r2SCAN+rVV10 gives LaBiS (I4/mmm) an absorption cross section per particle volume (C_abs/V) for a small sphere immersed in water, 400 to 700 nm of 25 μm²/μm³ and an absorption cross section per particle volume (C_abs/V) for a small sphere immersed in water, 700 to 1350 nm of 5.5 μm²/μm³.

r²SCAN gives HfPt4Al3 (R-3m) an absorption cross section per particle volume (C_abs/V) for a small sphere immersed in water, 400 to 700 nm of 21 μm²/μm³ and an absorption cross section per particle volume (C_abs/V) for a small sphere immersed in water, 700 to 1350 nm of 4.2 μm²/μm³.